{"compound": "TiSnPt2Se8", "space_group": "P3m1", "method": "rVV10", "DOS within ~0.4 eV of E_F [states/eV per atom]": 0.301}
{"compound": "tetragonal Rh3Ni", "space_group": "I4/mmm, no. 139", "system": "neutral nickel vacancy (VNi), 32-atom cell", "method": "GGA-PBEsol", "DOS within ~0.4 eV of E_F [states/eV per atom]": 1.468, "DOS spin polarization near E_F [%]": -4.00, "net μ_spin per cell [μB]": 4.723, "maximum spin magnetic moment on a single atom [μB]": 0.600}
{"compound": "CaPtPdAl2", "space_group": "P4/nmm", "system": "neutral Ca vacancy, 40-atom cell", "method": "r2SCAN meta-GGA", "DOS within ~0.4 eV of E_F [states/eV per atom]": 0.442}
{"compound": "Ag3In", "space_group": "C2/m", "system": "neutral N interstitial, 32-atom cell", "method": "r2SCAN meta-GGA", "DOS within ~0.4 eV of E_F [states/eV per atom]": 0.271}
{"compound": "tetragonal ordered PdIn0.5Ga0.5", "space_group": "P4/mmm, no. 123", "method": "v2-sregTM", "DOS within ~0.4 eV of E_F [states/eV per atom]": 0.340}
{"compound": "monoclinic Ag3SF2", "space_group": "C2/m, no. 12", "method": "vdW-DF-C09", "DOS within ~0.4 eV of E_F [states/eV per atom]": 0.266}
{"compound": "rhombohedral Mn3Sn2Se2", "space_group": "R-3m, no. 166", "system": "substitutional germanium impurity at the tin site (GeSn) (12-fold site), 1 in 8", "method": "r2SCAN meta-GGA", "DOS within ~0.4 eV of E_F [states/eV per atom]": 0.588, "DOS spin polarization near E_F [%]": -2.33, "net μ_spin per cell [μB]": 31.2, "maximum spin magnetic moment on a single atom [μB]": 2.820}
{"compound": "rhombohedral WSiC2", "space_group": "R3m, no. 160", "system": "neutral tungsten vacancy (VW), 28-atom cell", "method": "DFT-LDA", "DOS within ~0.4 eV of E_F [states/eV per atom]": 0.378}
{"compound": "Mn2CoIn", "space_group": "F-43m", "method": "r2SCAN meta-GGA", "remark": "doubtful", "DOS within ~0.4 eV of E_F [states/eV per atom]": 0.439, "DOS spin polarization near E_F [%]": 20.47, "maximum spin magnetic moment on a single atom [μB]": 3.878}
{"compound": "trigonal TaW3Se7Te", "space_group": "P3m1, no. 156", "system": "substitutional bismuth impurity at the tellurium site (BiTe), 1 in 4", "method": "r²SCAN+rVV10", "DOS within ~0.4 eV of E_F [states/eV per atom]": 0.174}
{"compound": "L12 TiRh3", "system": "substitutional lutetium impurity at the titanium site (LuTi), 12.5% Lu", "method": "TM", "DOS within ~0.4 eV of E_F [states/eV per atom]": 0.898}
{"compound": "trigonal Pt2Bi3Te", "space_group": "P-3, no. 147", "system": "substitutional molybdenum impurity at the bismuth site (MoBi), 1 in 18", "method": "HLE17", "DOS within ~0.4 eV of E_F [states/eV per atom]": 0.519}
{"compound": "monoclinic Si6CGe5", "space_group": "Pm, no. 6", "system": "substitutional arsenic impurity at the germanium site (AsGe) (site 2 of 5), 1 in 20", "method": "r2SCAN meta-GGA", "DOS within ~0.4 eV of E_F [states/eV per atom]": 0.076}
{"compound": "cubic ordered Hf0.5Ti0.5Zn", "space_group": "Fm-3m, no. 225", "method": "MS-B86bl", "DOS within ~0.4 eV of E_F [states/eV per atom]": 0.576}
{"compound": "monoclinic MnFe4CoNi2", "space_group": "P2/m, no. 10", "method": "GGA-PBEsol", "remark": "doubtful", "DOS within ~0.4 eV of E_F [states/eV per atom]": 1.135, "DOS spin polarization near E_F [%]": -2.69, "maximum spin magnetic moment on a single atom [μB]": 2.301}
{"compound": "bcc Mo", "method": "r2SCAN meta-GGA", "DOS within ~0.4 eV of E_F [states/eV per atom]": 0.636}
{"compound": "tetragonal Ta3NbV2C6", "space_group": "P4mm, no. 99", "method": "r2SCAN meta-GGA", "DOS within ~0.4 eV of E_F [states/eV per atom]": 0.439}
{"compound": "CaSb3", "space_group": "C2/m", "system": "neutral Ca-on-Sb antisite (3-fold site), 32-atom cell", "method": "GGA-PBEsol", "DOS within ~0.4 eV of E_F [states/eV per atom]": 0.342}
{"compound": "Cs4PtO4", "space_group": "I4/m", "system": "N substituting for O, 1 in 16", "method": "HSE12", "DOS within ~0.4 eV of E_F [states/eV per atom]": 0.235}
{"compound": "monoclinic ordered Zr0.75Ti0.25Te2", "space_group": "C2/m, no. 12", "system": "neutral zirconium vacancy (VZr) (site 1 of 2), 24-atom cell", "method": "rVV10", "DOS within ~0.4 eV of E_F [states/eV per atom]": 0.591}
{"compound": "tetragonal Ti2MnIr2NiAl2", "space_group": "P-4m2, no. 115", "method": "vdW-DF3-opt2", "DOS within ~0.4 eV of E_F [states/eV per atom]": 0.481}
{"compound": "tetragonal Ir4InSe8", "space_group": "I-4m2, no. 119", "system": "substitutional ruthenium impurity at the iridium site (RuIr), 1 in 8", "method": "HSE06 hybrid DFT", "DOS within ~0.4 eV of E_F [states/eV per atom]": 0.167}
{"compound": "rhombohedral SrMoF6", "space_group": "R-3, no. 148", "system": "substitutional bismuth impurity at the molybdenum site (BiMo), 1 in 4", "method": "r2SCAN meta-GGA", "remark": "doubtful: the cells may differ in a second way, such as a distortion that only some of them made, so their differences needn't come from the stated change", "DOS within ~0.4 eV of E_F [states/eV per atom]": 0.252}
{"compound": "rhombohedral Ta2AlC", "space_group": "R3m, no. 160", "method": "HISS", "DOS within ~0.4 eV of E_F [states/eV per atom]": 0.244}
{"compound": "trigonal Ta3TiV2C6", "space_group": "P3m1, no. 156", "system": "substitutional germanium impurity at the carbon site (Ge(C)) (site 2 of 6), 1 in 24", "method": "r2SCAN meta-GGA", "remark": "doubtful: the cells may differ in a second way, such as a distortion that only some of them made, so their differences needn't come from the stated change", "DOS within ~0.4 eV of E_F [states/eV per atom]": 0.368}
{"compound": "monoclinic Pd4CuIn", "space_group": "C2/m, no. 12", "system": "neutral palladium vacancy (VPd) (next to 3 Cu, 2 In and 7 Pd), 36-atom cell", "method": "HISS", "DOS within ~0.4 eV of E_F [states/eV per atom]": 0.246}
{"compound": "rhombohedral Sc4Ir2In", "space_group": "R-3m, no. 166", "system": "substitutional palladium impurity at the iridium site (PdIr), 1 in 8", "method": "r²SCAN+SOC", "DOS within ~0.4 eV of E_F [states/eV per atom]": 0.532}
{"compound": "rhombohedral CoNi2Sn4", "space_group": "R-3m, no. 166", "system": "substitutional aluminum impurity at the nickel site (AlNi), 12.5% Al", "method": "HSE06 hybrid DFT", "DOS within ~0.4 eV of E_F [states/eV per atom]": 0.346}
{"compound": "Ta2Mo5C3N4", "space_group": "P-6m2", "system": "P substituting for C (next to 3 Mo and 3 Ta), 16.7% P", "method": "HSE06 hybrid DFT", "DOS within ~0.4 eV of E_F [states/eV per atom]": 0.327}
{"compound": "trigonal SrMgZn2Ge2", "space_group": "P-3m1, no. 164", "method": "GGA-PBEsol", "DOS within ~0.4 eV of E_F [states/eV per atom]": 0.204}
{"compound": "orthorhombic PbO2", "space_group": "Pnma, no. 62", "method": "TPSS", "DOS within ~0.4 eV of E_F [states/eV per atom]": 0.526}
{"compound": "trigonal Zr3RuAl3Ge2", "space_group": "P31m, no. 157", "system": "substitutional silicon impurity at the germanium site (SiGe), 1 in 6", "method": "LDA (VWN)", "DOS within ~0.4 eV of E_F [states/eV per atom]": 0.550}